Computed values

CrPtSe4, nanosheet
functional: GGA-PBE
largest on-site spin moment: 2.533 μ_B

ZnCdSe2 in R3m, #160, neutral missing Cd atom (v_{Cd}), 28-atom supercell
functional: GGA-PBE
largest on-site spin moment: 0.000 μ_B

CrBO3 (chromium orthoborate) in R-3c, #167
functional: GGA-PBEsol
largest on-site spin moment: 2.421 μ_B

β-trisilicon tetranitride, Al substituting for Si (Al_{Si}), substitution level 1/12
functional: mBJ
largest on-site spin moment: 0.349 μ_B